At the r2SCAN+rVV10 with HSE06 band edges level, PrPt2(111) (Fd-3m) on a Li3As(0001) (P63/mmc) substrate (remark: this method failed a lab check: a barrier's change between two metals on one substrate; 4f levels left out) shows an electron barrier height of 0.0486 eV and a hole barrier height of 1.03 eV.
At the r2SCAN+rVV10 with HSE06 band edges level, MoO2(10-1) (P21/c) on a Na2Te(110) (Fm-3m) substrate, fit 2 (remark: this method failed a lab check: a barrier's change between two metals on one substrate) shows an electron barrier height of 2.52 eV and a hole barrier height of 0.200 eV.
According to r2SCAN+rVV10, a GaN(110) (F-43m)/BeSiN2(010) (Pna21) stack has an interface separation energy of 1.83 J m⁻², a minimum interfacial distance of 1.80 Å and an interfacial dipole of 0.0311 eV.
At the HSE06 + SOC level, the In0.0625Ga0.9375As0.5625Sb0.4375/In0.75Al0.25As0.9375Sb0.0625 interface grown on InP(110) shows a conduction-band offset (In0.75Al0.25As0.9375Sb0.0625 minus In0.0625Ga0.9375As0.5625Sb0.4375) of -0.136 eV, a valence-band offset (In0.0625Ga0.9375As0.5625Sb0.4375 minus In0.75Al0.25As0.9375Sb0.0625) of 0.304 eV, a calculated Eg(In0.0625Ga0.9375As0.5625Sb0.4375) of 0.629 eV and a calculated Eg(In0.75Al0.25As0.9375Sb0.0625) of 0.797 eV.
According to r2SCAN+rVV10, a GaAs(100) (F-43m)/NdS2(100) (P21/c) stack has an interface separation energy of 1.01 J m⁻², a minimum interfacial distance of 2.55 Å and an interfacial dipole of 0.0532 eV.
At the r2SCAN+rVV10 level, a Ti(10-10) (P63/mmc)/BaNiO3(10-10) (P63/mmc) stack (remark: this method failed a lab check: work of separation) shows an interface separation energy of 7.50 J m⁻².
At the r2SCAN+rVV10 level, Ti(0001) on KMgF3(110) (cubic perovskite structure) (remark: this method failed a lab check: a work of adhesion's change between two substrates) shows a work of interfacial separation per unit area of 1.09 J m⁻², an adhesion energy Wad (capped at twice the metal's surface energy) of 1.09 J m⁻² and a Young contact angle θY of 123 °.
According to r2SCAN+rVV10, a TaO2(100) (P42/mnm)/CaO(100) (Fm-3m) stack (remark: this method failed a lab check: work of separation) has an interface separation energy of 0.350 J m⁻².
According to r2SCAN+rVV10 with HSE06 band edges, MgO(100) (Fm-3m)/PbSe(100) (Fm-3m) has a valence-band offset (MgO minus PbSe) of -1.87 eV and a conduction-band offset (MgO minus PbSe) of 4.51 eV.
At the HSE06 + SOC level, the Ga0.6875In0.3125As/In0.4375Al0.5625As0.25P0.75 interface grown on In0.125Ga0.875As(001) shows a conduction-band offset (In0.4375Al0.5625As0.25P0.75 minus Ga0.6875In0.3125As) of 0.503 eV, a valence-band offset (Ga0.6875In0.3125As minus In0.4375Al0.5625As0.25P0.75) of 0.703 eV, a calculated Eg(In0.3125Ga0.6875As) of 0.848 eV and a calculated Eg(In0.4375Al0.5625As0.25P0.75) of 2.05 eV.
According to r2SCAN+rVV10, a BeO(10-10) (P63mc)/RbTmS2(10-14) (R-3m) stack has an interface separation energy of 1.10 J m⁻², a minimum interfacial distance of 2.27 Å and an interfacial dipole of 0.946 eV.
According to r2SCAN+rVV10, R-3c Fe2O3(0001) on R-3 MgTiO3(0001) has an interface separation energy of 2.80 J m⁻², a minimum interfacial distance of 2.10 Å and an interfacial dipole of 0.906 eV.
According to r2SCAN+rVV10, a TaS2(0001) (P63/mmc)/CuAl2(110) (I4/mcm) stack has an interface separation energy of 1.22 J m⁻², a minimum interfacial distance of 2.33 Å and a contact potential difference Φ(TaS2) − Φ(CuAl2) of 1.54 eV.
According to r2SCAN+rVV10, a LiCl(100) (Fm-3m)/CaMoO4(001) (I41/a) stack has an interface separation energy of 0.738 J m⁻², a minimum interfacial distance of 1.97 Å and an interfacial dipole of 0.0213 eV.
According to r2SCAN+rVV10 with HSE06 band edges, LaRu2(100) (Fd-3m) on a GaN(11-20) (P63mc) substrate (remark: this method failed a lab check: a barrier's change between two metals on one substrate) has an electron barrier height of 1.22 eV and a hole barrier height of 1.98 eV.
According to r2SCAN+rVV10 with HSE06 band edges, HfSe3(001) (P21/m)/AlGaN2(100) (Pmc21) [wurtzite (11-20)] has a valence-band offset (HfSe3 minus AlGaN2) of 0.274 eV and a conduction-band offset (HfSe3 minus AlGaN2) of -3.29 eV.